First-principles data

B migration along the Ti-terminated Rh(111)/TiN(111) coincidence interface, periodic interface cell with 16:13 surface cells, 13.9° between the lattices, TiN strain -0.4% × -0.4%; RPBE (remark: the same calculation in r2SCAN missed its lab check; an idealized interface); boron interstitial migration energy in the [-101] direction: 1.78 eV; boron interstitial migration energy in the [1-21] direction: 1.78 eV